DFT results

compound; system; method; shortest bond from adsorbate C to surface W [Å]
3-hexyne adsorbed on bare W(110); coverage 0.88 per nm², intact; rev-vdW-DF2; 2.15